First-principles data

crystal, space group, system, theory, remark, result
SnZn₂SiAs₄, #82, -, r2SCAN + SOC, "The undoped crystal's own electrons and holes change the coefficient by 10 μV/K or more up to 10¹⁸ per cm³ at 900 K, and the second set's often at heavier doping and lower temperature too. Those values hang on the gap, and on giving electrons and holes the same relaxation time. r2SCAN usually makes a gap too narrow. HSE06 gives these bands a gap of 1.31 eV", "conductivity-to-relaxation-time ratio (undoped, a direction, 600 K) 0.00061 ×10¹⁸ per Ω m s; conductivity-to-relaxation-time ratio (undoped, a direction, 900 K) 0.022 ×10¹⁸ per Ω m s; σc/τ (undoped, 600 K) 0.00048 ×10¹⁸ per Ω m s; σc/τ (undoped, 900 K) 0.018 ×10¹⁸ per Ω m s"
Ca₂CN₂F₂, #164, mobile electrons, r2SCAN + SOC, -, maximum power factor divided by relaxation time at room temperature 3.8 ×10¹⁰ W/(m K² s); maximum power factor divided by relaxation time at 600 K 11 ×10¹⁰ W/(m K² s); maximum power factor divided by relaxation time at 900 K 18 ×10¹⁰ W/(m K² s)
low-temperature Li₃AsO₄, -, -, r2SCAN, -, O a-axis RMS displacement at 298 K 0.087 angstrom; r.m.s. amplitude of vibration of oxygen parallel to the b axis at 298 K 0.088 angstrom; rms vibrational amplitude of oxygen in the c direction at 298 K 0.090 angstrom
GaInZnTe₃S, #1, -, r2SCAN+rVV10 and r2SCAN, -, Raman shift of the strongest line 100 cm^-1; area percentage of the strongest Raman peak 31; differential Raman cross section per unit volume of the strongest line 5700 ×10⁻⁹ per cm per sr; spectrally integrated Raman efficiency (all bands) 18000 ×10⁻⁹ per cm per sr; average electronic permittivity εel 8.03
tetragonal Mo₅Si₃, -, -, r2SCAN, without LO-TO splitting, highest phonon wavenumber at q = 0 (without LO–TO splitting) 483 cm^-1
kesterite SnZnAg₂Te₄, -, mobile electrons, HSE06 + SOC, -, "(PF/τ)_max (300 K, abs(S) ≥ 100 μV/K) 4.0 ×10¹⁰ W/(m K² s)"
Ag₃Rb₃P₂, #166, at 300 K, r2SCAN+rVV10, -, wavenumber below which vibrational modes carry 50% of the heat current 31 cm^-1; wavenumber below which vibrational modes carry 90% of the heat current 83 cm^-1
Ag₄P₂S₇, #15, -, r2SCAN, -, averaged Ag self-IFC 40 N/m; averaged P self-IFC 336 N/m; averaged S self-IFC 147 N/m
CaVP2O7, P-1, at 600 K, r2SCAN+U, -, phonon frequency at 50% of cumulative κ_lat (grain size 100 nm) 92 cm^-1; phonon frequency at 90% of cumulative κ_lat (grain size 100 nm) 384 cm^-1
IrCrLaO₆, #163, -, r2SCAN+U, -, mean vibrational wavenumber of the La sublattice 107 cm^-1; mean vibrational wavenumber of the Cr sublattice 302 cm^-1; mean vibrational wavenumber of the Ir sublattice 196 cm^-1; mean vibrational wavenumber of the O sublattice 430 cm^-1
MgAg₂GeS₄, #31, hole carriers, r2SCAN + SOC, -, thermoelectric power (TEP) at 600 K with doping of 1e+18 per cubic centimetre 684 uV/K; thermoelectric power (TEP) at 600 K with doping of 1e+19 per cubic centimetre 486 uV/K; thermoelectric power (TEP) at 600 K with doping of 1e+20 per cubic centimetre 293 uV/K; thermoelectric power (TEP) at 600 K with doping of 1e+21 per cubic centimetre 123 uV/K
Tl₂Se₃, #15, -, r2SCAN+rVV10, -, calculated direct band gap with SOC 0.86 eV
Bi4GeSe7, P-3m1, -, r2SCAN + SOC, "The undoped crystal's own electrons and holes change the coefficient by 10 μV/K or more up to 10¹⁸ per cm³ at 300 K, up to 10¹⁹ at 600 K and up to 10²⁰ at 900 K, and the second set's often at heavier doping and lower temperature too. Those values, of which some even have their sign reversed, hang on the gap, and on giving electrons and holes the same relaxation time. r2SCAN usually makes a gap too narrow. HSE06 gives these bands a gap of 0.23 eV", number density of carriers of each sign without doping at room temperature 1.9e+17 cm^-3; number density of carriers of each sign without doping at 600 K 3.6e+18 cm^-3; number density of carriers of each sign without doping at 900 K 1.7e+19 cm^-3
Lu₂C₃N₆, #167, mobile electrons, HSE06 + SOC, -, thermoelectric power (TEP) at 600 K with doping of 1e+18 per cubic centimetre -775 uV/K; thermoelectric power (TEP) at 600 K with doping of 1e+19 per cubic centimetre -576 uV/K; thermoelectric power (TEP) at 600 K with doping of 1e+20 per cubic centimetre -378 uV/K; thermoelectric power (TEP) at 600 K with doping of 1e+21 per cubic centimetre -182 uV/K
Ca3BiO3Cl3, Pnma, -, r2SCAN, -, 1D u_rms(Ca) at 298 K 0.123 angstrom; 1D u_rms(Bi) at 298 K 0.095 angstrom; 1D u_rms(O) at 298 K 0.109 angstrom; 1D u_rms(Cl) at 298 K 0.145 angstrom
SnHgAg₂Se₄, #31, mobile electrons, r2SCAN + SOC, "The undoped crystal's own electrons and holes change the coefficient by 10 μV/K or more up to 10¹⁸ per cm³ at 300 K, up to 10¹⁹ at 600 K and up to 10¹⁹ at 900 K, and the second set's often at heavier doping and lower temperature too. Those values hang on the gap, and on giving electrons and holes the same relaxation time. r2SCAN usually makes a gap too narrow. HSE06 gives these bands a gap of 0.41 eV", thermoelectric power (TEP) at room temperature with doping of 1e+18 per cubic centimetre -67 uV/K; thermoelectric power (TEP) at room temperature with doping of 1e+19 per cubic centimetre -49 uV/K